Simulation summary

crystal & space group & functional & remark & formation energy referenced to the C2/c phases of CsInSe$_{2}$ and CsGaSe$_{2}$ [meV atom⁻¹] \\
\hline
monoclinic Cs$_{2}$InGaSe$_{4}$ & C2 & B3PW91 & doubtful: it includes the strain energy of another functional's geometry & 4.529 \\